Calculated properties

Calculations on tetragonal PdRh2Sn [#139] with OFR2 (remark: doubtful: it includes the strain energy of another functional's geometry) yield a formation energy of -0.27 eV/atom. Calculations on Ga3As2Sb [P3m1] with PBEsol yield a formation energy of -0.22 eV/atom.